Computed values

At the an independent-particle absorption spectrum (r²SCAN+rVV10, shifted to HSE06's gap) level, γ-stannous fluoride (space group P4_12_12) shows an ε∞ (IPA) of 3.41, a spread in the absorption edge across light polarizations of 0.00 eV and a computed optical absorption edge minus bandgap of 0.70 eV.

At the an independent-particle absorption spectrum (r²SCAN, shifted to HSE06's gap) level, SbSeBr (antimony selenobromide) (space group Pnma) shows an ε∞ (IPA) of 9.40, a Δn(ω→0) in the IPA of 0.325, a long-wavelength refractive index (IPA) of 3.07 and a computed optical absorption edge minus bandgap of 0.37 eV.

At the r²SCAN+rVV10 with independent particles and HSE06's gap level, Rb2ZnO2 (space group I4/mmm) shows an ε∞ (IPA) of 2.89, an Abbe's number of 25.8, a spread in the absorption edge across light polarizations of 0.03 eV and an abs. coeff. (589 nm) of 0.00 per μm.

According to r²SCAN+rVV10 with independent particles and r²SCAN+rVV10's gap, TlYTe2 (space group R-3m) (gap: own, wavelength: 2000, thickness: 500) has an ε∞ (IPA) of 9.31.

According to r²SCAN with independent particles and r²SCAN's gap, Na2NiSe2 (space group Cmc21) (gap: own, wavelength: 589, thickness: 500) has an ε∞ (IPA) of 7.96.

According to r²SCAN+rVV10 with independent particles and HSE06's gap, SrPtS (space group Pnma) (gap: HSE06, wavelength: 589, thickness: 500) has an ε∞ (IPA) of 10.24.

At the r²SCAN with independent particles and r²SCAN's gap level, BaAlSiH (space group P3m1) shows an ε∞ (IPA) of 12.41 and a spread in the absorption edge across light polarizations of 0.00 eV.

According to r²SCAN+rVV10 with independent particles and HSE06's gap, Na4BaP2 (space group R-3m) has an ε∞ (IPA) of 7.06, a spread in the absorption edge across light polarizations of 0.05 eV and an abs. coeff. (589 nm) of 5.47 per μm.

At the r²SCAN with independent particles and HSE06's gap level, KBaGeP2 (space group Fmmm) (gap: HSE06, wavelength: 589, thickness: 50) shows an ε∞ (IPA) of 8.63.

At the an independent-particle absorption spectrum (r²SCAN, shifted to HSE06's gap) level, CsLiO2 (space group Cmcm) shows an ε∞ (IPA) of 2.44, a Δn(ω→0) in the IPA of 0.140, a long-wavelength refractive index (IPA) of 1.56, an Abbe's number of 37.8, a spread in the absorption edge across light polarizations of 0.43 eV and a computed optical absorption edge minus bandgap of 0.22 eV.

At the an independent-particle absorption spectrum (r²SCAN+D4, shifted to HSE06's gap) level, WO2Cl2 (tungsten dichloride dioxide) (space group Pmc2_1) shows an ε∞ (IPA) of 4.05, an Abbe's number of 11.2, a spread in the absorption edge across light polarizations of 0.37 eV, an abs. coeff. (350 nm) of 0.60 per μm and a computed optical absorption edge minus bandgap of 0.30 eV.

According to r²SCAN with independent particles and HSE06's gap, Ba3(BO3)As (space group P6_3/mmc) has an ε∞ (IPA) of 4.90, a spread in the absorption edge across light polarizations of 0.13 eV, a maximum theoretical power conversion efficiency (PCE) of a solar absorber layer 500 nm thick of 9.9 % and an abs. coeff. (589 nm) of 0.00 per μm.